Calculated properties

Calculations on hole carriers in Ca3SeO6 in R-3 with r²SCAN+SOC yield a thermopower at 600 K for a doping level of 1e+18 cm⁻³ of 823 uV/K, a thermopower at 600 K for a doping level of 1e+19 cm⁻³ of 625 uV/K, a thermopower at 600 K for a doping level of 1e+20 cm⁻³ of 426 uV/K and a thermopower at 600 K for a doping level of 1e+21 cm⁻³ of 230 uV/K. Calculations on hole carriers in Ga2SiTe in I-42d with HSE06+SOC yield a thermopower at 600 K for a doping level of 1e+18 cm⁻³ of 522 uV/K, a thermopower at 600 K for a doping level of 1e+19 cm⁻³ of 330 uV/K, a thermopower at 600 K for a doping level of 1e+20 cm⁻³ of 166 uV/K and a thermopower at 600 K for a doping level of 1e+21 cm⁻³ of 67 uV/K. Calculations on hole carriers in Ba2SrHf2O7 (barium strontium hafnium oxide) in I4/mmm with HSE06+SOC yield a thermopower at 600 K for a doping level of 1e+18 cm⁻³ of 839 uV/K, a thermopower at 600 K for a doping level of 1e+19 cm⁻³ of 641 uV/K, a thermopower at 600 K for a doping level of 1e+20 cm⁻³ of 443 uV/K and a thermopower at 600 K for a doping level of 1e+21 cm⁻³ of 247 uV/K. With HSE06+SOC, we obtain for electron carriers in BiIn2S4 (bismuth indium sulfide) in Imma a thermopower at 600 K for a doping level of 1e+18 cm⁻³ of -8 uV/K, a thermopower at 600 K for a doping level of 1e+19 cm⁻³ of -8 uV/K, a thermopower at 600 K for a doping level of 1e+20 cm⁻³ of -8 uV/K and a thermopower at 600 K for a doping level of 1e+21 cm⁻³ of -6 uV/K. With r²SCAN+SOC, we obtain for hole carriers in MgSe2O5 in Pbcn a thermopower at 600 K for a doping level of 1e+18 cm⁻³ of 656 uV/K, a thermopower at 600 K for a doping level of 1e+19 cm⁻³ of 458 uV/K, a thermopower at 600 K for a doping level of 1e+20 cm⁻³ of 264 uV/K and a thermopower at 600 K for a doping level of 1e+21 cm⁻³ of 96 uV/K. With r²SCAN+SOC, we obtain for electron carriers in C2H3AgN4 in C2/c a thermopower at 600 K for a doping level of 1e+18 cm⁻³ of -653 uV/K, a thermopower at 600 K for a doping level of 1e+19 cm⁻³ of -455 uV/K, a thermopower at 600 K for a doping level of 1e+20 cm⁻³ of -260 uV/K and a thermopower at 600 K for a doping level of 1e+21 cm⁻³ of -88 uV/K. With r²SCAN+SOC, we obtain for hole carriers in Ag2ScInO4 (silver scandium indium oxide) in P-3m1 (remark: The undoped crystal's own electrons and holes change the coefficient by 10 μV/K or more up to 10¹⁸ per cm³ at 900 K, and the second set's often at heavier doping and lower temperature too. Those values hang on the gap, and on giving electrons and holes the same relaxation time. r2SCAN usually makes a gap too narrow. HSE06 gives these bands a gap of 2.16 eV) a thermopower at 600 K for a doping level of 1e+18 cm⁻³ of 784 uV/K, a thermopower at 600 K for a doping level of 1e+19 cm⁻³ of 586 uV/K, a thermopower at 600 K for a doping level of 1e+20 cm⁻³ of 388 uV/K and a thermopower at 600 K for a doping level of 1e+21 cm⁻³ of 197 uV/K. Calculations on hole carriers in marcasite-type RuTe2 in Pnnm with r²SCAN+SOC (remark: The undoped crystal's own electrons and holes change the coefficient by 10 μV/K or more up to 10¹⁸ per cm³ at 600 K and up to 10¹⁹ at 900 K, and the second set's often at heavier doping and lower temperature too. Those values hang on the gap, and on giving electrons and holes the same relaxation time. r2SCAN usually makes a gap too narrow. HSE06 gives these bands a gap of 0.97 eV) yield a thermopower at 600 K for a doping level of 1e+18 cm⁻³ of 342 uV/K, a thermopower at 600 K for a doping level of 1e+19 cm⁻³ of 338 uV/K, a thermopower at 600 K for a doping level of 1e+20 cm⁻³ of 165 uV/K and a thermopower at 600 K for a doping level of 1e+21 cm⁻³ of 78 uV/K. Calculations on electron carriers in B2 BaS with r²SCAN+SOC yield a thermopower at 600 K for a doping level of 1e+18 cm⁻³ of -563 uV/K, a thermopower at 600 K for a doping level of 1e+19 cm⁻³ of -366 uV/K, a thermopower at 600 K for a doping level of 1e+20 cm⁻³ of -180 uV/K and a thermopower at 600 K for a doping level of 1e+21 cm⁻³ of -56 uV/K. With r²SCAN+SOC, we obtain for hole carriers in Ga4SnSb2Se in I-42m (remark: The undoped crystal's own electrons and holes change the coefficient by 10 μV/K or more up to 10¹⁹ per cm³ at 600 K and up to 10¹⁹ at 900 K, and the second set's often at heavier doping and lower temperature too. Those values, of which some even have their sign reversed, hang on the gap, and on giving electrons and holes the same relaxation time. r2SCAN usually makes a gap too narrow. HSE06 gives these bands a gap of 0.59 eV) a thermopower at 600 K for a doping level of 1e+18 cm⁻³ of 3 uV/K, a thermopower at 600 K for a doping level of 1e+19 cm⁻³ of 315 uV/K, a thermopower at 600 K for a doping level of 1e+20 cm⁻³ of 170 uV/K and a thermopower at 600 K for a doping level of 1e+21 cm⁻³ of 74 uV/K. Calculations on hole carriers in NaAu(SO4)2 in P21/c with HSE06+SOC (remark: The holes are so heavy that they may hop rather than move in bands, which the calculation assumes) yield a thermopower at 600 K for a doping level of 1e+18 cm⁻³ of 804 uV/K, a thermopower at 600 K for a doping level of 1e+19 cm⁻³ of 606 uV/K, a thermopower at 600 K for a doping level of 1e+20 cm⁻³ of 407 uV/K and a thermopower at 600 K for a doping level of 1e+21 cm⁻³ of 210 uV/K. Calculations on holes in Mg3Sb2 in P-3m1 with HSE06+SOC yield a thermopower at 600 K for a doping level of 1e+18 cm⁻³ of 327 uV/K, a thermopower at 600 K for a doping level of 1e+19 cm⁻³ of 274 uV/K and a thermopower at 600 K for a doping level of 1e+20 cm⁻³ of 113 uV/K. Calculations on holes in cubic Pb2ScTaO6 in Fm-3m with r²SCAN+SOC yield a thermopower at 600 K for a doping level of 1e+18 cm⁻³ of 721 uV/K, a thermopower at 600 K for a doping level of 1e+19 cm⁻³ of 524 uV/K, a thermopower at 600 K for a doping level of 1e+20 cm⁻³ of 336 uV/K and a thermopower at 600 K for a doping level of 1e+21 cm⁻³ of 189 uV/K. With r²SCAN+SOC, we obtain for electron carriers in Hf2ZrNi4Bi4 intermetallic in I-42m (remark: The undoped crystal's own electrons and holes change the coefficient by 10 μV/K or more up to 10¹⁸ per cm³ at 600 K and up to 10¹⁹ at 900 K, and the second set's often at heavier doping and lower temperature too. Those values hang on the gap, and on giving electrons and holes the same relaxation time. HSE06 gives these bands a gap of 0.63 eV) a thermopower at 600 K for a doping level of 1e+18 cm⁻³ of -467 uV/K, a thermopower at 600 K for a doping level of 1e+19 cm⁻³ of -455 uV/K, a thermopower at 600 K for a doping level of 1e+20 cm⁻³ of -267 uV/K and a thermopower at 600 K for a doping level of 1e+21 cm⁻³ of -112 uV/K. With r²SCAN+SOC, we obtain for hole carriers in GaGeF5 in Immm a thermopower at 600 K for a doping level of 1e+18 cm⁻³ of 748 uV/K, a thermopower at 600 K for a doping level of 1e+19 cm⁻³ of 550 uV/K, a thermopower at 600 K for a doping level of 1e+20 cm⁻³ of 352 uV/K and a thermopower at 600 K for a doping level of 1e+21 cm⁻³ of 163 uV/K. Calculations on electrons in TiGe2O6 in C2/c with r²SCAN+SOC yield a thermopower at 600 K for a doping level of 1e+18 cm⁻³ of -782 uV/K, a thermopower at 600 K for a doping level of 1e+19 cm⁻³ of -584 uV/K, a thermopower at 600 K for a doping level of 1e+20 cm⁻³ of -387 uV/K and a thermopower at 600 K for a doping level of 1e+21 cm⁻³ of -201 uV/K.